amorphous InGaZnO4, Ga atom (with a share of the trapped electrons; neighbours O at 1.96, 2.05 and 2.11 Å; nearest metal Zn at 2.54 Å; 3.35 Å from the defect) at an O vacancy (charge 0; the missing O was bonded to 2 Ga and 1 Zn; nearest metals Ga at 1.1 Å, Zn at 2.1 Å, Ga at 2.8 Å, Ga at 3.0 Å and Ga at 3.2 Å); LAK on r2SCAN geometries (remark: such values missed their lab check; a learned potential made the glass); quadrupole coupling C_Q of ⁷¹Ga: -32.2 MHz; field-gradient asymmetry η: 0.51